Computed values

At the r²SCAN level, Si on one Ru site paired with F displaced from the center of a second, vacant Ru site in Ru [P6_3/mmc] (96-site supercell, pair separation 3.46 Å, lattice-site separation 3.79 Å, 2 common host neighbors, F coordinated by 3 Ru) shows a shortest F-Ru distance of 2.16 Å and a displacement of F off the lattice site of 0.69 Å.